At the r²SCAN level, In2O3 (cubic, Ia-3) with a substitutional Al content of 9.5×10²⁰/cm³ (3.12% of In lattice sites) (periodic supercell, dopant charge state q = 0, site next to 6 O, undoped r2SCAN cell parameters, site point group -3, SOC not included) (remark: the same calculation in HSE06 missed its lab check; another form is close in energy, and other methods may prefer it) shows a calculated bandgap shift upon doping, measured between the host-like band edges of -0.002 eV.

According to TASK on r2SCAN geometries, β-Ga2O3 (C2/m) with Hf on 8.33% of the Ga sites (3.2×10²¹ cm⁻³) (periodic array of neutral dopants, site beside 6 O, at the undoped r2SCAN lattice, no spin-orbit coupling) (remark: the same calculation in HSE06 missed its lab check) has a calculated bandgap shift upon doping, measured between the host-like band edges of 0.164 eV.

At the r²SCAN level, Ge-substituted InGaZnO4 (R3m, 11.1% of the In sublattice, 1.4×10²¹ cm⁻³) (Ga/Zn layer-ordered crystal, periodic neutral dopants, pristine r2SCAN cell, no SOC) (remark: the same calculation in HSE06 missed its lab check) shows a calculated bandgap shift upon doping, measured between the host-like band edges of -0.183 eV.

At the r²SCAN level, In2O3 (space group Ia-3) with 6.25% of the In atoms replaced by Sn (1.9×10²¹ cm⁻³) (periodic supercell, dopant charge state q = 0, site next to 6 O, undoped r2SCAN cell parameters, site point group -3, SOC not included) (remark: the same calculation in HSE06 missed its lab check; another form is close in energy, and other methods may prefer it) shows a calculated bandgap shift upon doping, measured between the host-like band edges of -0.081 eV.

According to r²SCAN, c-Si (Fd-3m) at a substitutional Ga doping level of 7.7×10²⁰ cm⁻³ (atomic fraction 1.56%) (periodic neutral impurities, r2SCAN lattice of the undoped host, spin-orbit coupling neglected) (remark: the same calculation in HSE06 missed its lab check) has a calculated bandgap shift upon doping, measured between the host-like band edges of -0.070 eV.

At the TASK on r2SCAN geometries level, GaAs (F-43m) at a substitutional Sn doping level of 3.4×10²⁰ cm⁻³ (Ga-site dopant fraction x = 1.56%) (periodic neutral impurities, r2SCAN lattice of the undoped host, spin-orbit coupling neglected) (remark: the same calculation in HSE06 missed its lab check) shows a calculated bandgap shift upon doping, measured between the host-like band edges of -0.049 eV.

At the TASK on r2SCAN geometries level, Si (Fd-3m) substitutionally doped with 1.5×10²¹ cm⁻³ Ge (3.12 at.%) (periodic neutral impurities, r2SCAN lattice of the undoped host, spin-orbit coupling neglected) (remark: the same calculation in HSE06 missed its lab check) shows a calculated bandgap shift upon doping, measured between the host-like band edges of -0.009 eV.

According to r²SCAN, GaAs (F-43m) at a substitutional Be doping level of 8.1×10²⁰ cm⁻³ (Ga-site dopant fraction x = 3.7%) (periodic neutral impurities, r2SCAN lattice of the undoped host, spin-orbit coupling neglected) (remark: the same calculation in HSE06 missed its lab check) has a calculated bandgap shift upon doping, measured between the host-like band edges of 0.028 eV.

At the r²SCAN level, SnO2 (P42/mnm) doped on the O site at an atomic ratio Cl/(Cl + O) = 1.56% (8.6×10²⁰ cm⁻³) (neutral dopants in a periodic supercell, undoped r2SCAN lattice parameters, C_2v site symmetry, without SOC) (remark: the same calculation in HSE06 missed its lab check; another form is close in energy, and other methods may prefer it) shows a calculated bandgap shift upon doping, measured between the host-like band edges of 0.000 eV.

At the TASK on r2SCAN geometries level, InGaZnO4 (R3m) with Nb on 6.25% of the Zn sites (7.7×10²⁰ cm⁻³) (crystal with Ga and Zn in separate layers, periodic array of neutral dopants, at the undoped r2SCAN lattice, no spin-orbit coupling) (remark: the same calculation in HSE06 missed its lab check; dopant states pin the Fermi level, so the carrier count is an estimate) shows a calculated bandgap shift upon doping, measured between the host-like band edges of 0.048 eV.

According to HSE06 on r2SCAN geometries, 3C-SiC (space group F-43m) doped with 3.0×10²¹ cm⁻³ P occupying 6.25% of the C sites (periodic neutral impurities, r2SCAN lattice of the undoped host, spin-orbit coupling neglected) (remark: this method missed its lab check) has a calculated bandgap shift upon doping, measured between the host-like band edges of -0.294 eV.

At the HSE06 on r2SCAN geometries level, bulk ZnO (P63mc) in which bromine occupies 6.25% of the oxygen positions (impurity density 2.6×10²¹ cm⁻³) (periodic neutral impurities, r2SCAN lattice of the undoped host, spin-orbit coupling neglected) (remark: this method missed its lab check) shows a calculated bandgap shift upon doping, measured between the host-like band edges of -0.253 eV.

At the LAK on r2SCAN geometries level, InP (F-43m) with a substitutional silicon concentration of 1.2×10²¹ cm⁻³ (6.25% of the indium sublattice) (non-SOC calculation, ordered array of charge-neutral dopants, undoped r2SCAN+rVV10 cell parameters) (remark: the same calculation in HSE06 missed its lab check) shows a calculated bandgap shift upon doping, measured between the host-like band edges of -0.115 eV.

At the LAK on r2SCAN geometries level, bulk GaN (P63mc) in which germanium occupies 2.78% of the gallium positions (impurity density 1.2×10²¹ cm⁻³) (periodic neutral impurities, r2SCAN lattice of the undoped host, spin-orbit coupling neglected) (remark: the same calculation in HSE06 missed its lab check) shows a calculated bandgap shift upon doping, measured between the host-like band edges of -0.073 eV.

According to TASK on r2SCAN geometries, In2O3 (Ia-3) with Ga on 6.25% of the In sites (1.9×10²¹ cm⁻³) (periodic array of neutral dopants, site beside 6 O, at the undoped r2SCAN lattice, site symmetry -3, no spin-orbit coupling) (remark: the same calculation in HSE06 missed its lab check; another form is close in energy, and other methods may prefer it) has a calculated bandgap shift upon doping, measured between the host-like band edges of -0.050 eV.

According to TASK on r2SCAN geometries, SiGe (F-43m) at a substitutional Sb doping level of 3.7×10²⁰ cm⁻³ (Si-site dopant fraction x = 1.56%) (neutral dopants arranged periodically in an ordered alloy, fixed undoped r2SCAN cell, without spin-orbit interaction) (remark: the same calculation in HSE06 missed its lab check) has a calculated bandgap shift upon doping, measured between the host-like band edges of -0.021 eV.

According to TASK on r2SCAN geometries, Si3Ge (P-4m2) with C on 2.08% of the Si sites (7.5×10²⁰ cm⁻³) (ordered alloy, periodic array of neutral dopants, site beside 4 Si, at the undoped r2SCAN lattice, site symmetry -42m, no spin-orbit coupling) (remark: the same calculation in HSE06 missed its lab check; another form is close in energy, and other methods may prefer it) has a calculated bandgap shift upon doping, measured between the host-like band edges of -0.014 eV.

At the HSE06 on r2SCAN+rVV10 geometries level, Mo-site-doped 2H-MoS2 (P63/mmc) with an atomic ratio Nb/(Mo + Nb) of 4.17% (7.7×10²⁰ cm⁻³) (periodically doped bulk layered solid, neutral dopants, cell held at the pristine r2SCAN+rVV10 size and shape, no spin-orbit interaction) (remark: this method missed its lab check) shows a calculated bandgap shift upon doping, measured between the host-like band edges of -0.108 eV.

At the LAK on r2SCAN geometries level, β-Ga2O3 (C2/m) with Ge on 8.33% of the Ga sites (3.2×10²¹ cm⁻³) (periodic array of neutral dopants, site beside 4 O, at the undoped r2SCAN lattice, site symmetry m, no spin-orbit coupling) (remark: the same calculation in HSE06 missed its lab check; another form is close in energy, and other methods may prefer it) shows a calculated bandgap shift upon doping, measured between the host-like band edges of -0.284 eV.

According to TASK on r2SCAN geometries, InAs (F-43m) with Bi on 3.12% of the As sites (5.6×10²⁰ cm⁻³) (periodic array of neutral dopants, at the undoped r2SCAN+rVV10 lattice, no spin-orbit coupling) (remark: the same calculation in HSE06 missed its lab check) has a calculated bandgap shift upon doping, measured between the host-like band edges of -0.057 eV.

At the LAK on r2SCAN geometries level, SiGe (F-43m) with a substitutional thallium concentration of 1.5×10²¹ cm⁻³ (6.25% of the silicon sublattice) (neutral dopants arranged periodically in an ordered alloy, fixed undoped r2SCAN cell, without spin-orbit interaction) (remark: the same calculation in HSE06 missed its lab check) shows a calculated bandgap shift upon doping, measured between the host-like band edges of -0.272 eV.

At the TASK on r2SCAN geometries level, In2O3 (cubic, Ia-3) with a substitutional Cl content of 9.5×10²⁰/cm³ (2.08% of O lattice sites) (periodic neutral impurities, r2SCAN lattice of the undoped host, spin-orbit coupling neglected) (remark: the same calculation in HSE06 missed its lab check) shows a calculated bandgap shift upon doping, measured between the host-like band edges of -0.024 eV.

According to TASK on r2SCAN geometries, bulk SnO2 (P42/mnm) in which Se substitutes for 2.08 mol% of the O (dopant density 1.1×10²¹ cm⁻³) (periodic array of neutral dopants, at the undoped r2SCAN lattice, site symmetry m, no spin-orbit coupling) (remark: the same calculation in HSE06 missed its lab check; another form is close in energy, and other methods may prefer it; other states lie between the host-like edges) has a calculated bandgap shift upon doping, measured between the host-like band edges of 0.187 eV.

According to TASK on r2SCAN geometries, InGaZnO4 (R3m) with Ge on 25% of the Ga sites (3.1×10²¹ cm⁻³) (crystal with Ga and Zn in separate layers, periodic array of neutral dopants, at the undoped r2SCAN lattice, no spin-orbit coupling) (remark: the same calculation in HSE06 missed its lab check) has a calculated bandgap shift upon doping, measured between the host-like band edges of -0.277 eV.

According to LAK on r2SCAN geometries, InP (F-43m) at a substitutional Be doping level of 6.1×10²⁰ cm⁻³ (In-site dopant fraction x = 3.12%) (non-SOC calculation, ordered array of charge-neutral dopants, undoped r2SCAN+rVV10 cell parameters) (remark: the same calculation in HSE06 missed its lab check) has a calculated bandgap shift upon doping, measured between the host-like band edges of -0.006 eV.

At the LAK on r2SCAN geometries level, Ge (Fd-3m) with C on 1.85% of the Ge sites (8.1×10²⁰ cm⁻³) (periodic array of neutral dopants, at the undoped r2SCAN lattice, no spin-orbit coupling, conduction band edge taken at L) (remark: the same calculation in HSE06 missed its lab check; other states lie between the host-like edges; the doped cell is a semimetal) shows a calculated bandgap shift upon doping, measured between the host-like band edges of -0.244 eV.

At the LAK on r2SCAN geometries level, SnO2 (P42/mnm) doped on the Sn site at an atomic ratio Ti/(Ti + Sn) = 2.08% (5.7×10²⁰ cm⁻³) (periodic neutral impurities, r2SCAN lattice of the undoped host, spin-orbit coupling neglected) (remark: the same calculation in HSE06 missed its lab check) shows a calculated bandgap shift upon doping, measured between the host-like band edges of 0.047 eV.

At the r²SCAN level, c-Ge (Fd-3m) at a substitutional Al doping level of 6.8×10²⁰ cm⁻³ (atomic fraction 1.56%) (neutral dopants in a periodic supercell, undoped r2SCAN lattice parameters, without SOC, CBM taken at L) (remark: the same calculation in HSE06 missed its lab check; the band edge that is followed isn't the host's outermost in this method) shows a calculated bandgap shift upon doping, measured between the host-like band edges of -0.008 eV.

According to r²SCAN, InAs (F-43m) at a substitutional Ge doping level of 6.6×10²⁰ cm⁻³ (In-site dopant fraction x = 3.7%) (non-SOC calculation, ordered array of charge-neutral dopants, undoped r2SCAN+rVV10 cell parameters) (remark: the same calculation in HSE06 missed its lab check; the doped cell's gap is inverted) has a calculated bandgap shift upon doping, measured between the host-like band edges of -0.206 eV.

According to r²SCAN, SiGe (F-43m) at a substitutional In doping level of 8.7×10²⁰ cm⁻³ (Ge-site dopant fraction x = 3.7%) (neutral dopants arranged periodically in an ordered alloy, fixed undoped r2SCAN cell, without spin-orbit interaction) (remark: the same calculation in HSE06 missed its lab check) has a calculated bandgap shift upon doping, measured between the host-like band edges of -0.162 eV.

At the r²SCAN level, Si3Ge in the P-4m2 structure with 12.5% Sb occupancy of the Ge sublattice (1.5×10²¹ cm⁻³) (neutral dopants arranged periodically in an ordered alloy, fixed undoped r2SCAN cell, without spin-orbit interaction) (remark: the same calculation in HSE06 missed its lab check) shows a calculated bandgap shift upon doping, measured between the host-like band edges of -0.123 eV.

According to LAK on r2SCAN geometries, In2O3 (cubic, Ia-3) with a substitutional Al content of 4.8×10²⁰/cm³ (1.56% of In lattice sites) (periodic supercell, dopant charge state q = 0, site next to 6 O, undoped r2SCAN cell parameters, site point group -3, SOC not included) (remark: the same calculation in HSE06 missed its lab check; another form is close in energy, and other methods may prefer it) has a calculated bandgap shift upon doping, measured between the host-like band edges of -0.005 eV.